Computed values

CoPtNiSi3 (Pmm2), uniaxial [100] strain of -1.2% / PBEsol+DMFT / largest long-lived d-shell local moment in the paramagnetic state: 0.108 μB / largest unscreened (instantaneous) d-shell local moment: 1.316 μB / quasiparticle mass enhancement 1/Z: 1.131
AgNi2IO6 (R3), (0001) plane strained biaxially by -1% / PBEsol+DMFT (remark: not the ground state) / largest long-lived d-shell local moment in the paramagnetic state: 1.906 μB / largest unscreened (instantaneous) d-shell local moment: 1.935 μB
V2Sn3S6Se4 (P3m1), uniaxial [11-20] strain of +1% / PBEsol+DMFT / largest long-lived d-shell local moment in the paramagnetic state: 1.023 μB / largest unscreened (instantaneous) d-shell local moment: 1.971 μB / quasiparticle mass enhancement 1/Z: 1.998
TiIn2AlO6 (R3), -1% biaxial strain in the (0001) plane / PBEsol+DMFT / largest long-lived d-shell local moment in the paramagnetic state: 0.959 μB / largest unscreened (instantaneous) d-shell local moment: 1.335 μB
Mg2TiHg (P4/mmm) / PBEsol+DMFT / largest long-lived d-shell local moment in the paramagnetic state: 1.065 μB / largest unscreened (instantaneous) d-shell local moment: 2.064 μB / quasiparticle mass enhancement 1/Z: 1.948
Ag2CuAlSe4 (I-4), +3.6% uniaxial strain along [001], other dimensions held / PBEsol+DMFT / largest long-lived d-shell local moment in the paramagnetic state: 0.025 μB / largest unscreened (instantaneous) d-shell local moment: 0.398 μB / quasiparticle mass enhancement 1/Z: 1.004
Pd3Sn (Fm-3m) / PBEsol+DMFT / largest long-lived d-shell local moment in the paramagnetic state: 0.012 μB / largest unscreened (instantaneous) d-shell local moment: 0.674 μB / quasiparticle mass enhancement 1/Z: 1.031
MnFeIr2Co2In2 (P-4m2), P-4m2 order with 67% unlike pairs / PBEsol+DMFT / largest long-lived d-shell local moment in the paramagnetic state: 3.792 μB / largest unscreened (instantaneous) d-shell local moment: 3.921 μB
Co3CuAl2 (P3m1), P = 6 GPa / PBEsol+DMFT / largest long-lived d-shell local moment in the paramagnetic state: 0.508 μB / largest unscreened (instantaneous) d-shell local moment: 1.497 μB / quasiparticle mass enhancement 1/Z: 1.761
Ir4CoAl5 (P4/mmm) / PBEsol+DMFT / largest long-lived d-shell local moment in the paramagnetic state: 0.278 μB / largest unscreened (instantaneous) d-shell local moment: 1.352 μB / quasiparticle mass enhancement 1/Z: 1.349
Tl3MnCl5 (I4/mcm) / PBEsol+DMFT / largest long-lived d-shell local moment in the paramagnetic state: 4.830 μB / largest unscreened (instantaneous) d-shell local moment: 4.848 μB
low-temperature orthorhombic lanthanum cuprate, (001) plane strained biaxially by +1.5% / PBEsol+DMFT / largest long-lived d-shell local moment in the paramagnetic state: 0.789 μB / largest unscreened (instantaneous) d-shell local moment: 0.918 μB
A15 Nb3Ir / PBEsol+DMFT / largest long-lived d-shell local moment in the paramagnetic state: 0.038 μB / largest unscreened (instantaneous) d-shell local moment: 1.718 μB / quasiparticle mass enhancement 1/Z: 1.089
Co2PdFe4 (I4mm), -0.8% biaxial strain in the (110) plane / PBEsol+DMFT / largest long-lived d-shell local moment in the paramagnetic state: 2.471 μB / largest unscreened (instantaneous) d-shell local moment: 2.727 μB
WCrSi4C6 (P3m1), (0001) plane strained biaxially by +0.8% / PBEsol+DMFT / largest long-lived d-shell local moment in the paramagnetic state: 1.637 μB / largest unscreened (instantaneous) d-shell local moment: 2.351 μB
Y3RhPd2Ga3 (P-62m) / PBEsol+DMFT / largest long-lived d-shell local moment in the paramagnetic state: 0.043 μB / largest unscreened (instantaneous) d-shell local moment: 1.172 μB / quasiparticle mass enhancement 1/Z: 1.010